Computed values

We ran DFT-PBEsol on cubic rocksalt (B1) AlN with calcium and tin substituting 12.5% and 12.5% of the cations, respectively (relaxed lattice parameters and positions (zero stress), one Al36Ca6Sn6N48 SQS, no configurational averaging) (remark: not checked against measurements) and found that its lattice constant a is 4.241 Å. We ran DFT-r2SCAN on wz-ZnO with Ge and compensating vacancies on 2.08% and 2.08% of the cation lattice sites, respectively (relaxed lattice parameters and positions (zero stress), one Zn46GeO48 SQS, no configurational averaging) (remark: not checked against measurements) and found that its lattice constant a is 3.238 Å and its lattice constant c is 5.208 Å. We ran DFT-r2SCAN on Sr/Sn co-doped zinc-blende AlN (12.5% Sr and 12.5% Sn, as fractions of cation sites) (relaxed lattice parameters and positions (zero stress), one Al36Sr6Sn6N48 SQS, no configurational averaging) (remark: not checked against measurements) and found that its lattice constant a is 4.581 Å. When Zn/Si co-doped zinc-blende Al0.75Sc0.25N (4.17% Zn and 4.17% Si, as fractions of cation sites) (relaxed lattice parameters and positions (zero stress), one Al32Sc12Si2Zn2N48 SQS, no configurational averaging) is calculated with r2SCAN+rVV10 (remark: not checked against measurements), the lattice constant a is 4.489 Å. When layered hexagonal (held flat) AlN with Mg on 12.5% of the cation sites and Zr on 12.5% of the cation sites, with the dopants filling adjacent basal planes in turn (Al36Mg6Zr6N48 cell at its equilibrium lattice parameters) is calculated with DFT-PBEsol (remark: not checked against measurements), the lattice constant a is 3.425 Å and the lattice constant c is 4.207 Å. We ran DFT (LDA) on rock salt Al0.67Sc0.33N with C on 4.17% of the anion sites and O on 4.17% of the anion sites (relaxed lattice parameters and positions (zero stress), one Al32Sc16C2N44O2 SQS, no configurational averaging) (remark: not checked against measurements) and found that its lattice constant a is 4.185 Å. When Ru (Fm-3m) (under a constant hydrostatic pressure of 8 GPa) is calculated with RPBE, the lattice constant a is 3.796 Å. When cubic rocksalt (B1) GaN with calcium and niobium substituting 25% and 12.5% of the cations, respectively (relaxed lattice parameters and positions (zero stress), one Ga30Ca12Nb6N48 SQS, no configurational averaging) is calculated with r2SCAN+rVV10 (remark: not checked against measurements), the lattice constant a is 4.522 Å. When h-BN-like ZnO with 12.5% Y and 6.25% compensating vacancies on the cation sublattice, constrained to be planar (relaxed lattice parameters and positions (zero stress), one Zn39Y6O48 SQS, no configurational averaging) is calculated with DFT-r2SCAN (remark: not checked against measurements), the lattice constant a is 3.460 Å and the lattice constant c is 4.490 Å. When Be-alloyed rock-salt MgO containing 4 Be in place of Mg per 16 formula units (one SQS cell, (111) epitaxial film in-plane matched to VN, P1 symmetry, pseudocubic axes with a ≤ b ≤ c) is calculated with r2SCAN+rVV10 (remark: not checked against measurements; for one orientation of the dopants; the film keeps a shear from its dopants' order), the lattice constant a is 4.093 Å, the lattice constant b is 4.118 Å and the lattice constant c is 4.193 Å. When layered hexagonal (held flat) AlN with In on 8.33% of the cation sites and Gd on 8.33% of the cation sites (stress-free, one quasi-random Al40In4Gd4N48 cell) is calculated with DFT-r2SCAN (remark: not checked against measurements), the lattice constant a is 3.387 Å and the lattice constant c is 4.372 Å. When h-BN-like Zn0.67Mg0.33O with 12.5% Y and 6.25% compensating vacancies on the cation sublattice, constrained to be planar (relaxed lattice parameters and positions (zero stress), one Zn23Mg16Y6O48 SQS, no configurational averaging) is calculated with DFT-PBEsol (remark: not checked against measurements), the lattice constant a is 3.511 Å and the lattice constant c is 4.431 Å. We ran DFT (LDA) on wurtzite-type ZnO with manganese substituted on 33.3% of the cation sites (relaxed lattice parameters and positions (zero stress), one Zn32Mn16O48 SQS, no configurational averaging) (remark: not checked against measurements; an electronic state is unsure) and found that its lattice constant a is 3.221 Å and its lattice constant c is 5.216 Å. We ran r2SCAN+rVV10 on cubic rocksalt (B1) Al0.67Sc0.33N with magnesium and silicon substituting 2.08% and 2.08% of the cations, respectively (relaxed lattice parameters and positions (zero stress), one Al30Sc16SiMgN48 SQS, no configurational averaging) (remark: not checked against measurements) and found that its lattice constant a is 4.214 Å. We ran DFT (LDA) on zinc blende GaN with Li on 8.33% of the cation sites and Ta on 8.33% of the cation sites (stress-free, one quasi-random Ga40Li4Ta4N48 cell) (remark: not checked against measurements) and found that its lattice constant a is 4.488 Å. When the 8-formula-unit perovskite SrZrO3 cell containing 2 In in place of Zr and 1 vacant O site (lowest-energy configuration found, zero stress, space group Pm, pseudocubic axes with a ≤ b ≤ c) is calculated with DFT-PBEsol (remark: not checked against measurements), the lattice constant a is 4.091 Å, the lattice constant b is 4.093 Å, the lattice constant c is 4.101 Å, the volume per formula unit is 68.67 Å³, the mean bond angle at the anions that join octahedra is 154.3 degrees and the largest deviation of a cell angle from 90° is 0.6 degrees.